| formula | space group | case | theory | remark | result | expt. |
|---|---|---|---|---|---|---|
| trigonal TiV$_2$SiC$_4$ | P3m1 | in the TiMo$_2$SiC$_4$ lattice | DFT-HSE06 | - | minimum optical phonon frequency ω$_{min}$ at the Γ point (imaginary modes negative) 135.7 1/cm | - |
| monoclinic FePTe | P2$_1$/c | - | GW (G0W0@HSE06) | - | computed band-gap energy 1.75 eV | - |
| La2PtSi3 | Imm2 | - | DFT-r2SCAN | without LO-TO splitting | top zone-centre optical mode 393 1/cm | - |
| tetragonal HfRu$_2$Si$_2$ | I4/mmm | - | DFT-HSE06 | - | incompressibility 216 GPa | - |
| monoclinic PtS$_2$ (platinum disulfide) | C2/m | - | sX-LDA | - | computed band-gap energy 0.56 eV | PtS2 (P-3m1): band gap 0.95 eV |
| cubic RbTaF$_3$ | Pm$\bar{3}$m | - | DFT-HSE06 | - | mean atomic volume 16.1 Å³/atom | - |
| La2Zn3NiAl2 | P3m1 | - | PET-OMat-S (machine-learned potential) | - | stiffness matrix element C44 36.74 GPa; Poisson's ratio (Voigt–Reuss–Hill average) 0.292; longitudinal sound velocity v$_l$ (polycrystalline) 4.301 km/s; transverse acoustic velocity v$_T$ in polycrystalline form 2.333 km/s; θ$_D$ from elastic constants 282.0 K | - |
| tetragonal GeSi$_6$C | P$\bar{4}$2m | - | MACE-MPA-0 (machine-learned potential) | - | mean atomic volume 17.7 Å³/atom | - |
| trigonal YIn$_2$GaN$_4$ | P3m1 | - | DFT-HSE06 | - | computed lowest direct bandgap 1.664 eV | - |
| tetragonal Rb$_2$PI$_5$ | I4mm | - | PET-OMat-S (machine-learned potential) | without LO-TO splitting | top zone-centre optical mode 317 1/cm | - |
| M-type LuTaO4 | C2/c | -1% uniaxial strain along [001] | DFT-PBEsol | - | energy difference ΔE with respect to the unstrained lattice 1.061 meV atom⁻¹; uniaxial normal stress (compression negative) -2.886 GPa | - |
| trigonal BaHfV$_2$O$_8$ | P$\bar{3}$m1 | - | DFT-PBEsol | - | modulus of rigidity (Hill average) 28.15 GPa; Young's modulus (Voigt–Reuss–Hill average) 74.52 GPa; stiffness matrix element C11 131.3 GPa; stiffness matrix element C12 67.14 GPa; stiffness matrix element C13 38.22 GPa | - |
| rhombohedral MgHg$_3$ZnTe$_5$ | R3m | -2.4% uniaxial strain parallel to [11$\bar{2}$0] | DFT-r2SCAN | - | mean lateral strain ε$_{lat}$ 0.781 % | - |
| tetragonal Ti$_3$Cu$_4$ | I4/mmm | +2% biaxial strain parallel to (001) | MS-B86bl | - | computed band-gap energy 0.00 eV | - |
| hexagonal CaAu$_2$Al | P6$_3$/mmc | - | DFT-HSE06 | - | computed band-gap energy 0.00 eV | - |
| hexagonal CdTa$_3$B$_8$ | P6/mmm | - | r2SCAN-L | - | electronic density of states near the Fermi level (within about 0.4 eV) 0.265 states/eV per atom | - |